DFT results

Compound	Symmetry	Case	Theory	Remark	Result
Cu2TiO4	Fd-3m	-	r²SCAN+rVV10	doubtful: it includes the strain energy of another functional's geometry	formation energy from the elements -1.77 eV/atom
AgCr₆Se₈	#148	using the Mo₆AgSe₈ cell parameters	r2SCAN meta-GGA	-	density of states within about 0.4 eV of the Fermi energy 0.484 states/eV per atom
K3NbSe2Te2	Fmm2	-	PET-OMat-S (machine-learned potential)	without LO-TO splitting	highest Γ-point phonon frequency 310 cm⁻¹
V₂Ta₂NiCo₆	#156	-	r2SCAN meta-GGA	-	formation energy from the elements 0.03 eV/atom
Ag₅Zr	#123	-	MACE-MPA-0 (machine-learned potential)	-	lowest zone-centre optic mode frequency (negative when imaginary) 55.42 cm⁻¹
Ti₂HfN₂	#71	-	RPA@r²SCAN	-	formation energy from the elements -1.52 eV/atom
A15 niobium stannide	-	uniaxial [001] strain of +0.8%	HSE06 hybrid DFT	-	density of states within about 0.2 eV of the Fermi energy 0.919 states/eV per atom; strain energy Es -5.504 meV atom⁻¹; tension-positive uniaxial stress -1.560 GPa
Pt₄B	#166	-	PET-OMAD-S (machine-learned potential)	-	V/N 13.9 Å3/atom